HSE06 predicts that the F-W pair (F$_{\mathrm{O}}$–W$_{\mathrm{Hf}}$) in HZO (space group Pc) (polar orthorhombic phase, Hf and Zr in alternate (001) planes, charge 0, spin 3/2, on the O site with 2 Hf and 1 Zr at a mean 2.11 Å, about C1 symmetry, nucleus: Zr with 7 O at 2.04 to 2.25 Å, 3.35 Å from the atom with the most spin) (remark: hardly checked against measurements for such a metal; the isotropic part is numerically unsure by about 3 MHz; the isotropic part lacks core polarization) has a ⁹¹Zr principal hyperfine coupling constant of smallest magnitude of -5.77 MHz, an intermediate-magnitude principal value of the ⁹¹Zr hyperfine tensor of -6.45 MHz and a ⁹¹Zr hyperfine interaction tensor eigenvalue of greatest magnitude of -6.92 MHz.
HSE06 predicts that the Hf-Zr pair (Hf$_{\mathrm{La}}$–Zr$_{\mathrm{La}}$) in A-lanthanum oxide (charge +1, spin 1/2, about Cs symmetry, nucleus: Zr with 5 O at 2.05 to 2.16 Å, part of the defect and with the most spin) (remark: this charge is never the stable one; the sign means little, as η is near 1) has a quadrupole interaction constant eQV_zz/h for zirconium-91 of 47.8 MHz and an asymmetry parameter of the electric-field-gradient (EFG) tensor of 0.99.
LAK on r²SCAN geometries predicts that an O atom (bonded to 1 In, 1 Ga and 1 Zn at 1.83 to 2.16 Å) in In-Ga-Zn oxide (amorphous, 1:2:1 metal atomic ratio) (quenched sample no. 5, free of defects) (remark: such values missed their lab check; a learned potential made the glass) has an oxygen-17 quadrupolar coupling C_Q of 5.95 MHz.
LAK on r²SCAN geometries predicts that a Zn atom (with a share of the trapped electrons; neighbours O at 1.96, 2.07 and 2.16 Å; nearest metal Ga at 2.42 Å; 1.78 Å from the defect) at an O vacancy with one H 2.2 Å away (charge -1; as H on metal; the missing O was bonded to 1 In, 1 Ga and 2 Zn; the metals nearest to the vacant site are Ga at 1.7 Å, Zn at 1.8 Å, Zn at 2.3 Å, In at 2.4 Å and Zn at 2.9 Å) in a-InGaZnO$_4$ cooled at a rate of 3 × 10¹² K/s (remark: such values missed their lab check; a learned potential made the glass; metals trap two of the electrons, and in HSE06 such forms are almost never as stable as charge +1) has a C_Q (e²qQ/h) of ⁶⁷Zn of 24.1 MHz and an EFG tensor asymmetry of 0.74.